Simulation summary

β-Ga2O3 (C2/m), Mg on Ga's site next to Si on Ga's site, charge +1, spin 1/2, on the Ga site with 4 O at a mean 1.84 Å and the Ga site with 6 O at a mean 2.00 Å, about C1 symmetry, nucleus: O with 2 Ga at 1.92 to 2.09 Å and 1 Mg at 2.14 Å, with the most spin; HSE06; principal ¹⁷O hyperfine value (smallest in size): 76.7 MHz; principal ¹⁷O hyperfine value (middle in size): 79.1 MHz; principal ¹⁷O hyperfine value (largest in size): -311 MHz; core-polarization part of the isotropic ¹⁷O hyperfine coupling: 110 MHz
an adlayer of NO on Al-terminated Ni2Al3(10-11), 1.21 nm² cell; rev-vdW-DF2 (remark: the surface itself rearranges; at best metastable in rev-vdW-DF2); work function (5.8 per nm²): 5.22 eV; mean Bader charge per adsorbate (5.8 per nm²): -2.52 e
wet-chemical oxidation of the Ge-H bond in a Ge(SiH3)3-H cluster representing SiGe by aqueous ClO⁻, one-step oxidation pathway at c_etchant = 1 M, model with 3 additional explicit H₂O; r²SCAN-D4/SMD//B3LYP-D4 (remark: this method missed its lab check); Gibbs energy of the reactant complex relative to the separated reactants (25 °C): 38.6 kJ/mol; Gibbs energy of the transition state relative to the separated reactants (Ge-O forms, H-O forms, Ge-H breaks and O-Cl breaks, 25 °C): 60.7 kJ/mol; Gibbs energy of the product complex relative to the separated reactants (25 °C): -299.1 kJ/mol
2H-AlN, Li(Al)–Ca(Al) center, charge -2, spin 1/2, about Cs symmetry, nucleus: Al with 4 N at 1.86 to 1.90 Å, 4.5 Å from the atom with the most spin, mean of 2 alike; PBEsol on HSE06 geometries; quadrupole coupling eQVzz/h of ²⁷Al: 2.93 MHz; net spin on the atom (in its Voronoi cell): 0.003 electrons
*CH3OH → *CH3O + *H on N(CH3)2*-precovered Mo(110), 4.5 N(CH3)2* nm⁻², cell cross-section 1.12 nm^2; harmonic transition-state theory on r²SCAN+rVV10//rev-vdW-DF2 (remark: the same calculation in rev-vdW-DF2 missed its lab check on clean surfaces' barriers; the layer rearranges into a higher form than its reference, and a lower one may exist); log10 of the forward rate constant in s⁻¹ (200 °C): 11.2; log10 of the forward rate constant in s⁻¹ (300 °C): 11.3; log10 of the forward rate constant in s⁻¹ (400 °C): 11.3; log10 of the backward rate constant in s⁻¹ (300 °C, per site at unit coverages): -4.2
amorphous In2O3 network, reaction In-O + CH3OH → In-OCH3 + H-O of one molecule with one In-O bond, one typical site: 2.19 Å bond, attacked In with 6 O neighbors, leaving O with 4 In neighbors, angles to the bond 97°, 98° and 99°; r²SCAN+rVV10 (remark: this method missed its lab check on reaction energies; a learned potential made the glass; other bonds change too; the search is unsure in glasses with a metal; the molecule splits at another bond first; the attacked bond doesn't fully break); reaction energy (from the free gas and the empty glass, negative if favourable): 3.02 eV
InGaZnO4 (amorphous, surface OH: 6.9 nm⁻²), band of the O-H stretch of OH bonded to Ga (one mode per cell) at the reacting site before the step O-SiH2(NEt2)* + H2O → O-SiH2(OH)* + HNEt2 (earlier: SiH2(NEt2)2 binds at O-H and loses NEt2 as HNEt2), supercell cross-section 1.2 nm²; rev-vdW-DF2 (remark: such values missed their lab check in r2SCAN+rVV10; one small patch, and a learned potential made the glass); harmonic wavenumber: 3662 cm-1
theta-Al2O3 (C2/m), Si on Al's site next to a vacancy of Al, charge -2, C2h symmetry, atom: the defect's Si, with 6 O as neighbours; RPBE at r²SCAN's lattice; single-atom (Einstein) wavenumber (stiffest axis, with all other atoms held): 623 cm-1
β-Si3N4(0001) (6.0 OH/nm², 6.0 NH/nm²), C atom (bonded to 2 H, C and Ga; one of 3 alike) of intact adsorbed GaEt3, adsorption density 0.67 nm⁻²; HSE06 ΔSCF on r²SCAN+rVV10 geometries (remark: not checked against measurements; the surface is metastable, as it has a lower form); core-level C 1s binding-energy shift (relative to C bonded to 2 H, C and Ga in gaseous GaEt3): -0.89 eV
amorphous In-Zn oxide (In:Zn = 5:1), O atom (bonded to 4 In; 3.55 Å from the defect) at interstitial H (charge +1; as a hydroxyl; nearest metals In at 2.6 Å, In at 2.7 Å, In at 2.7 Å, In at 2.8 Å and In at 2.8 Å); r2SCAN (remark: such values missed their lab check; a learned potential made the glass); quadrupole coupling C_Q of ¹⁷O: 1.43 MHz; field-gradient asymmetry η: 0.54
a-Ga-Zn-O (cation ratio Ga:Zn = 1:5), Zn atom (neighbours O at 1.95, 2.05, 2.12 and 2.42 Å; H at 1.74 Å; nearest metal Ga at 2.96 Å; 1.74 Å from the defect) at an O vacancy with one H 2.3 Å away (charge -1; as H on metal; the missing O was bonded to 2 Ga and 1 Zn; the metals nearest to the vacant site are Ga at 1.6 Å, Ga at 1.8 Å, Zn at 2.5 Å, Zn at 2.9 Å and Zn at 3.3 Å); HSE06 ΔSCF on r²SCAN geometries (remark: not checked against measurements; a learned potential made the glass; metals trap two of the electrons, and in HSE06 such forms are almost never as stable as charge +1; without the cell's charged background, about 0.2 eV higher per unit of positive charge); core-level Zn 2p binding-energy shift (relative to its element's mean in the defect-free film): -0.05 eV
hydroxylated monoclinic HfO2(-111) surface (2.3 terminal OH/nm², 2.3 bridging OH/nm²), O atom (bonded to C, and to Hf of the surface; O-C 1.27 Å, O-surface Hf 2.26 Å) of intact adsorbed Co(CO)3(NO), adsorption density 0.76 nm⁻²; HSE06 ΔSCF on r²SCAN+rVV10 geometries (remark: not checked against measurements; a bond of the surface opens); core-level O 1s binding-energy shift (relative to O bonded to C in gaseous Co(CO)3(NO)): -3.51 eV